With r²SCAN+U, we obtain for Al2CoMg3O8 (space group No. 12) a theoretical density of 3.82 g cm⁻³ and a decomposition energy ΔE_d (compound minus competing phases) of 35 meV atom⁻¹.
Calculations on ZrTa2B4 (space group Immm) (no spin) with DFT (r2SCAN) yield a theoretical density of 10.91 g cm⁻³, a cohesive energy E_c of 7.56 eV atom⁻¹ and a density of states at the Fermi energy of 0.138 per eV per atom.